We ran r2SCAN on Cl interstitial in 4:2:3 (In:Ga:Zn) amorphous In-Ga-Zn oxide (site that at charge -1 holds Cl as chloride bridging three Zn cations at 2.39, 2.44 and 2.54 Å, Fermi energy at the conduction band bottom, half of one Cl₂ molecule as reference) (remark: a learned potential made the glass; not checked against measurements; one site in one model) and found that its energy required to form the defect in charge state -1 is -0.76 eV.
When the reaction Mo(CO)6 → Mo(CO)5* + CO at a full inhibitor layer of methanesulfonic acid (bound by MeSO3H + OH* → CH3SO3* + H2O; 3.4 per nm²) on amorphous SiO2 with 4.1 OH per nm² (1.45 nm² cell, gas at 10 Pa) is calculated with transition-state theory on ωB97M-V//r²SCAN+rVV10 (remark: not checked against measurements; one patch of a glass that a learned potential made; the slab has a lower form; with estimated vibrations), the log10 of the forward rate constant from the adsorbed state (s⁻¹) at 250 °C is -5.3.
When Al(CH₃)₃Cl* → Al(CH₃)₂Cl* + CH₃* on Al-terminated Al₃Ta(110) is calculated with RPBE//rev-vdW-DF2 (remark: this method puts whole depositions too far uphill), the reaction energy with each species adsorbed separately is -0.45 eV.
When tricarbonyl(2,3-dimethylbutadiene)ruthenium adsorbed on β-phase Si₃N₄(0001) covered by 6.0 OH and 6.0 NH per nm² (1.50 nm² surface unit cell) is calculated with optB88-vdW//r²SCAN+rVV10 (remark: not checked against measurements; the slab has a lower form), the E_ads of the molecule (negative = bound) is -0.79 eV.